| Formula | Symmetry | System | Method | Density of states N(E) averaged over approximately E$_{F}$ ± 0.4 eV [states/eV per atom] |
|---|---|---|---|---|
| Ga$_{2}$Cu$_{2}$Y | I4/mmm | point defect V$_{\mathrm{Cu}}^{0}$, 25-atom cell | r2SCAN+SOC | 0.495 |